* surface-hydroxylated m-HfO$_2$(001) (7.6 OH_br/nm²), surface O atom (bonded to 2 Hf, and to Hf of the adsorbate; 0.1 Å below the adsorbate-free surface's top heavy atom) beside reacted Hf(NMe2)4 (turned into C8H25HfN4 (with H from the slab, on Hf and O)), coverage 0.95 per nm²: r²SCAN+rVV10 (remark: other products may be lower) distance from O to its nearest bonded Hf neighbour 2.08 Å, largest bonded O–Hf distance 2.09 Å, O–Hf bond length to the adsorbate 2.14 Å